Crystal; Case; Method; Remark; C_Q (e²qQ/h) of ¹⁷O [MHz]
amorphous In-Ga-Zn oxide (In:Ga:Zn = 3:1:1); "O atom (bonded to 3 In and 1 Ga; 3.35 Å from the defect) at an O vacancy (charge 0; the missing O was bonded to 2 In and 1 Zn; nearest metals In at 1.7 Å, Zn at 1.8 Å, In at 1.9 Å, In at 3.3 Å and Zn at 3.3 Å)"; HSE06 on r2SCAN geometries; "such values missed their lab check; a learned potential made the glass; it may ionize in a larger cell; includes a lasting rearrangement of the glass; the sign means little, as η is near 1"; -0.95
InGaZnO4 quenched into the amorphous state at 270 K ps⁻¹; "O atom (bonded to 1 Ga and 3 Zn; 2.76 Å from the defect) at interstitial H (charge -1; as H on metal; nearest metals Zn at 1.6 Å, In at 1.9 Å, Zn at 2.9 Å, In at 3.1 Å and Ga at 3.2 Å)"; HSE06 on r2SCAN geometries; "such values missed their lab check; a learned potential made the glass; usually not the lowest form at this charge"; 3.33